| Formula | System | Theory | Remark | Relative energy with respect to AbBcA BcCaB stacking [meV per unit cell] | Vertical separation between the closest atomic planes of neighboring layers [Å] | Electrostatic potential step Δφ across the slab (vacuum above minus below) [mV] |
|---|---|---|---|---|---|---|
| bilayer of α-In2Se3-type In2Te3 (fourfold side down) in AbBcA AbBcA stacking | anion positions in capital letters, lowest atomic plane first | r²SCAN+rVV10 | not checked against measurements; rough, as the gap is nearly or fully closed; a layer's own planes slip at some shifts, so it may keep its form only by symmetry | 114.44 | 4.224 | -1866.0 |